crystal; symmetry; system; theory; remark; result; expt.
Hf4RuRh3; I4/mmm, tetragonal; (100)-oriented surface, 11.3 Å slab; r2SCAN+SOC; doubtful: it includes the strain energy of another functional's geometry; E_surf 1.7 J m⁻²; -
Ti2NbGe; P21/m, monoclinic; -; BEEF-vdW; doubtful: it includes the strain energy of another functional's geometry; mixing energy relative to Ti3Ge and Nb3Ge in the Cmcm structure 10.14 meV per atom; -
Y2Pt2Pd4B; I4/mmm, tetragonal; neutral H in an interstitial position, 36-atom simulation cell; GGA-PBEsol; -; electronic density of states near the Fermi level (within about 0.4 eV) 0.381 states/eV per atom; -
Ti2PS2; R-3m, rhombohedral; nanosheet, layer count 3; LDA; -; work function φ 5.8 eV; -
CdS; R3m, rhombohedral; (11-20)-oriented surface, 8.2 Å slab; TASK; -; CBM depth below vacuum 3.1 eV; CdS (P63mc): electron affinity = 4.5 eV (n-type)
NiAlGe; F-43m, cubic; (110)-oriented surface, 5.9 Å slab; HSEsol; -; electronic density of states near the Fermi level (within about 0.2 eV) 0.297 states/eV per atom; -
MgTiIrPt; I-4m2, tetragonal; (100)-oriented surface, 4.1 Å slab; GGA-PBEsol; -; work function φ 4.3 eV; -
MgSc3Ir2; P4/mmm, tetragonal; (110)-oriented surface, 8.8 Å slab; r²SCAN; -; "average nearest-neighbor distance 2.727 Å; film thickness (nucleus to nucleus) 7.061 Å; minimum distance between any two atoms 2.612 Å"; -
Ni5AsTe2; I4/mmm, tetragonal; nanosheet, layer count 3; r2SCAN+D3(BJ); doubtful; cleaving energy 0.6 J m⁻²; -
Fr2AsOF5; I4mm, tetragonal; (100)-oriented surface, 12.7 Å slab; HSE; -; "average nearest-neighbor distance 2.075 Å; film thickness (nucleus to nucleus) 11.84 Å; minimum distance between any two atoms 1.654 Å"; -
Zn2GeTe4; C2; -; evGW0@PBEsol; -; computed band-gap energy 0.7 eV; -
V8Ir; I4/mmm, tetragonal; (100)-oriented surface, 17.8 Å slab; HSE; doubtful: it includes the strain energy of another functional's geometry; E_surf 3.1 J m⁻²; -
Ga2AlAsSb2; P1, triclinic; -; GGA-PBEsol; -; volume per atom 27 Å³ per atom; -
MnFe2Ni3; P4/nmm, tetragonal; (100)-oriented surface, 7.0 Å slab; LDA; doubtful: it includes the strain energy of another functional's geometry; E_surf 3.3 J m⁻²; -
TiPd2Sn; I4/mmm; -; PET-OMat-S (machine-learned potential); -; enthalpy of formation -0.6 eV atom⁻¹; -
rock-salt HfB; Fm-3m; -; MS2; -; electronic density of states near the Fermi level (within about 0.4 eV) 0.581 states/eV per atom; -